compound & symmetry & theory & result \\
\hline
Sr5LaAg6 & Immm & DFT (r2SCAN) & electrons per atom (filled shells, La 5d) 2.7; band centre from the Fermi level (filled shells, La 5d) -1.55 eV; electrons per atom (filled shells, La 4f) 0.1; band centre from the Fermi level (filled shells, La 4f) -1.89 eV; electrons per atom (filled shells, Ag 4d) 9.9; band centre from the Fermi level (filled shells, Ag 4d) -4.96 eV \\
Ga$_2$TiZr & P4/mmm, tetragonal & DFT (r2SCAN) & electrons per atom (filled shells, Zr 4d) 3.3; band centre from the Fermi level (filled shells, Zr 4d) -2.11 eV; electrons per atom (filled shells, Ti 3d) 2.8; band centre from the Fermi level (filled shells, Ti 3d) -1.54 eV; electrons per atom (filled shells, Ga 4s) 1.1; band centre from the Fermi level (filled shells, Ga 4s) -6.88 eV \\
As$_2$Se$_2$Cl & P$\bar{1}$, triclinic & r2SCAN+rVV10 & electrons per atom (filled shells, As 4s) 1.8; band centre from the valence band top (filled shells, As 4s) -9.99 eV; electrons per atom (filled shells, As 4p) 2.8; electrons per atom (filled shells, Se 4p) 4.3; band centre from the valence band top (filled shells, Se 4p) -2.30 eV; electrons per atom (filled shells, Cl 3p) 5.3 \\
Sc$_6$GeS$_4$ & Cmcm, orthorhombic & DFT (r2SCAN) & electrons per atom (filled shells, Sc 3d) 2.0; band centre from the Fermi level (filled shells, Sc 3d) -2.85 eV; electrons per atom (filled shells, Ge 4s) 1.4; band centre from the Fermi level (filled shells, Ge 4s) -8.74 eV; electrons per atom (filled shells, Ge 4p) 3.5; band centre from the Fermi level (filled shells, Ge 4p) -2.43 eV \\
CoBr2·2H2O & C2/m & r2SCAN+U+rVV10 & electrons per atom (filled shells, Br 4p) 5.6; band centre from the valence band top (filled shells, Br 4p) -1.70 eV \\
Li2Mg2NiRhIn2 & P-4m2 & DFT (r2SCAN) & electrons per atom (filled shells, Ni 3d) 9.0; band centre from the Fermi level (filled shells, Ni 3d) -1.49 eV; electrons per atom (filled shells, Rh 4d) 8.7; band centre from the Fermi level (filled shells, Rh 4d) -2.12 eV; electrons per atom (filled shells, In 5s) 1.4; band centre from the Fermi level (filled shells, In 5s) -6.06 eV \\
YbZn2Sb2 (ytterbium zinc antimonide) & P-3m1, No. 164 & r2SCAN+rVV10 & electrons per atom (filled shells, Yb 5d) 1.9; electrons per atom (filled shells, Yb 4f) 13.9; band centre from the Fermi level (filled shells, Yb 4f) -0.29 eV; electrons per atom (filled shells, Zn 3d) 10; band centre from the Fermi level (filled shells, Zn 3d) -8.11 eV; electrons per atom (filled shells, Sb 5s) 1.6 \\
Cs$_2$LiYB$_6$H$_{24}$ & Fm$\bar{3}$, cubic & DFT (r2SCAN) & electrons per atom (filled shells, H 1s) 1.0; band centre from the valence band top (filled shells, H 1s) -2.42 eV \\
β-SiB$_3$ & - & DFT (r2SCAN) & electrons per atom (filled shells, Si 3p) 2.5; band centre from the valence band top (filled shells, Si 3p) -3.15 eV; electrons per atom (filled shells, B 2p) 2.4; band centre from the valence band top (filled shells, B 2p) -4.50 eV \\
CrBaRbS$_4$ & P2$_1$/m, monoclinic & r2SCAN+rVV10 & electrons per atom (filled shells, S 3p) 4.8; band centre from the Fermi level (filled shells, S 3p) -2.66 eV \\
GaNi$_2$O$_4$ & Fd$\bar{3}$m, cubic & r2SCAN+U & electrons per atom (filled shells, O 2p) 5.0; band centre from the Fermi level (filled shells, O 2p) -3.65 eV \\
La3Pd6Al2 & Im-3m & DFT (r2SCAN) & electrons per atom (filled shells, La 5d) 2.1; band centre from the Fermi level (filled shells, La 5d) -2.39 eV; electrons per atom (filled shells, La 4f) 0.2; band centre from the Fermi level (filled shells, La 4f) -2.37 eV; electrons per atom (filled shells, Pd 4d) 9.3; band centre from the Fermi level (filled shells, Pd 4d) -3.38 eV \\
FeMn$_3$AsP$_3$ & Pm, monoclinic & DFT (r2SCAN) & electrons per atom (filled shells, Mn 3d) 5.9; band centre from the Fermi level (filled shells, Mn 3d) -2.68 eV; electrons per atom (filled shells, Fe 3d) 7.0; band centre from the Fermi level (filled shells, Fe 3d) -2.44 eV; electrons per atom (filled shells, As 4s) 1.6; band centre from the Fermi level (filled shells, As 4s) -12.10 eV \\
VPN$_3$ & Amm2, orthorhombic & DFT (r2SCAN) & electrons per atom (filled shells, V 3d) 3.2; band centre from the Fermi level (filled shells, V 3d) -3.97 eV; electrons per atom (filled shells, P 3p) 1.2; band centre from the Fermi level (filled shells, P 3p) -7.68 eV; electrons per atom (filled shells, N 2p) 4.2; band centre from the Fermi level (filled shells, N 2p) -5.15 eV \\
FeCr$_2$B$_2$ & P4/mbm, tetragonal & DFT (r2SCAN) & electrons per atom (filled shells, Cr 3d) 5.2; band centre from the Fermi level (filled shells, Cr 3d) -2.84 eV; electrons per atom (filled shells, Fe 3d) 6.6; band centre from the Fermi level (filled shells, Fe 3d) -3.29 eV; electrons per atom (filled shells, B 2p) 2.6; band centre from the Fermi level (filled shells, B 2p) -4.90 eV \\
Au$_2$PdSr$_4$ & Cm, monoclinic & DFT (r2SCAN) & electrons per atom (filled shells, Pd 4d) 9.7; band centre from the Fermi level (filled shells, Pd 4d) -2.64 eV; electrons per atom (filled shells, Au 5d) 9.9; band centre from the Fermi level (filled shells, Au 5d) -4.78 eV \\